Calculated properties

With GGA-PBEsol, we obtain for ScYCs₂Se₄ [P3̄m1] ((112̄0) biaxial strain, ε = +2.4%) a mean atomic volume of 30.6 A^3/atom. Calculations on WYF₆ [Fm3̄m] with GGA-PBEsol yield a mean atomic volume of 18.4 A^3/atom. Calculations on V3Ga [P63/mmc] with HSE yield a mean atomic volume of 13.5 A^3/atom. Calculations on Al₃YB₂N₆ [P3m1] (P = 10 GPa) with GGA-PBEsol yield a mean atomic volume of 9.5 A^3/atom.